a-SiO$_2$, one CH4 molecule; transition-state theory on rev-vdW-DF2 on r²SCAN+rVV10 geometries (remark: not checked against measurements; a learned potential made the glass; uncertain by an order of magnitude or more; a real film may be far more permeable); log10 of the permeability in mol/(m s Pa) (dilute gas, 25 °C, median over 5 cells) -43.5; log10 of the permeability in mol/(m s Pa) (dilute gas, 200 °C, median over 5 cells) -33.1; log10 of the permeability in mol/(m s Pa) (dilute gas, 400 °C, median over 5 cells) -27.7; log10 of the permeability in mol/(m s Pa) (dilute gas, 900 °C, median over 5 cells) -22.1